{"formula": "silicon", "case": "complex formed by substitutional Bi and Ni in an interstitial position", "xc": "HSE06", "remark": "shallow levels aren't counted", "highest thermodynamically stable charge state [e]": 1, "lowest stable net charge [e]": 0}
{"formula": "alpha-quartz silica", "case": "complex formed by Zr on the Si site and an O-site vacancy", "xc": "PBE0", "transition level ε(0/-1) measured from the VBM [eV]": 7.16}
{"formula": "gallium arsenide", "case": "Al–vacancy pair moving on the Ga sublattice, q = -3", "xc": "RPA+ on r²SCAN's orbitals", "remark": "this method missed its lab check", "migration barrier in all three dimensions [eV]": 2.02}
{"formula": "tetragonal Pb9O4Br10", "sg": "P4/n, no. 85", "case": "(1 0 0) surface, terminated by Pb over Br, from the bulk band edges", "xc": "r²SCAN+rVV10", "valence band maximum below the vacuum level [eV]": 6.5}
{"formula": "tetragonal FeGa5", "sg": "I4/mcm, no. 140", "case": "(0 0 1) surface, terminated by Ga over 2 Ga and, on the other side, terminated by 2 Ga over Fe", "xc": "r²SCAN", "average surface energy [J/m^2]": 1.01, "isotropic part of the mean tensile surface stress [N/m]": 1.4}
{"formula": "monoclinic Ca2O(SO4)", "sg": "C2/m, no. 12", "case": "(2 0 -1) surface, terminated by 2 O over S, from the bulk band edges", "xc": "r²SCAN", "E_vac − E_CBM [eV]": 0.8}
{"formula": "Heusler Co2TiSn", "sg": "Fm-3m, no. 225", "case": "(1 0 0) surface, terminated by a half-occupied layer of Co over TiSn", "xc": "r²SCAN", "outward shift δz of outer Co atoms with respect to mid-slab [Å]": -0.23}
{"formula": "bowieite (rhodium(III) sulfide)", "case": "(0 0 1) surface, terminated by a half-occupied layer of S over S and Rh", "xc": "r²SCAN", "E_surf [J/m^2]": 1.3}
{"formula": "monoclinic Cu2HgSiTeS3", "sg": "Cm, no. 8", "case": "F on the Te site, Δμ at the growth limit of lowest defect ΔHf", "xc": "r²SCAN with HSE06 band edges", "E_form (EF at midgap) [eV]": 0.70}
{"formula": "orthorhombic barium titanate", "case": "Ti-site vacancy, Δμ at the growth limit of lowest defect ΔHf", "xc": "r²SCAN with HSE06 band edges", "remark": "By its imaginary polar vibration the perfect crystal would distort at 0 K, and these numbers are for the undistorted form", "formation energy E_f of the defect with charge +4 for a Fermi level at the top of the valence band [eV]": 2.20, "formation energy E_f of the defect with charge +1 for a Fermi level at the top of the valence band [eV]": 3.40, "formation energy E_f of the defect with charge -1 for a Fermi level at the top of the valence band [eV]": 5.84, "formation energy E_f of the defect with charge -2 for a Fermi level at the top of the valence band [eV]": 7.76, "formation energy E_f of the defect with charge -4 for a Fermi level at the top of the valence band [eV]": 9.05}
{"formula": "triclinic Li2C2O2N8·4H2O", "sg": "P-1, no. 2", "xc": "r²SCAN+rVV10", "exfoliation energy of the unrelaxed monolayer [meV/Å^2]": 38.2, "bulk interlayer spacing [Å]": 5.51, "shortest interlayer contact [Å]": 1.77}
{"formula": "Sr5Ga6O14", "sg": "P21/c", "case": "Ga vacancy, site 4e at 0.39 0.06 0.21, in the growth that favours it most", "xc": "r²SCAN with HSE06 band edges", "remark": "further charges may be stable", "formation energy E_f of the defect with charge +3 for a Fermi level at the top of the valence band [eV]": 1.35, "formation energy E_f of the defect with charge +2 for a Fermi level at the top of the valence band [eV]": 1.74, "formation energy E_f of the defect with charge +1 for a Fermi level at the top of the valence band [eV]": 2.57, "formation energy E_f of the defect with charge 0 for a Fermi level at the top of the valence band [eV]": 4.16, "formation energy E_f of the defect with charge -1 for a Fermi level at the top of the valence band [eV]": 5.68, "formation energy E_f of the defect with charge -2 for a Fermi level at the top of the valence band [eV]": 8.19}